DFT results

monoclinic HfO2 (space group P21/c), Os on Hf's site, charge -3, spin 1/2, about C1 symmetry, nucleus: Hf with 7 O at 2.06 to 2.32 Å and 1 Os at 2.62 Å, 2.62 Å from the atom with the most spin by DFT-HSE06 (remark: hardly checked against measurements for such a metal; this charge is never the stable one; the isotropic part lacks core polarization) -> ¹⁷⁷Hf isotropic hyperfine parameter a_iso -11.1 MHz, axial part (A∥ − A_iso)/2 of the ¹⁷⁷Hf hyperfine tensor -0.81 MHz
HfSiO4 (space group I41/amd), P on Si's site next to Ti on Hf's site, charge -2, spin 1/2, about C1 symmetry, nucleus: Hf with 8 O at 2.10 to 2.30 Å, 3.65 Å from the atom with the most spin by DFT-HSE06 (remark: hardly checked against measurements for such a metal; the isotropic part lacks core polarization) -> ¹⁷⁷Hf isotropic hyperfine parameter a_iso 5.23 MHz, axial part (A∥ − A_iso)/2 of the ¹⁷⁷Hf hyperfine tensor 0.37 MHz
hafnium zirconate (space group Pc), Y–C defect pair (YHf–CO), polar orthorhombic phase, Hf and Zr in alternate (001) planes, charge 0, spin 1/2, on the O site with 2 Hf and 2 Zr at a mean 2.19 Å, about C1 symmetry, nucleus: Hf with 6 O at 2.07 to 2.24 Å and 1 C at 2.41 Å, 2.41 Å from the atom with the most spin by DD-PBE0 on HSE06 geometries (remark: this charge is never the stable one; the isotropic part lacks core polarization) -> ¹⁷⁷Hf isotropic hyperfine parameter a_iso 67.4 MHz, axial part (A∥ − A_iso)/2 of the ¹⁷⁷Hf hyperfine tensor 6.54 MHz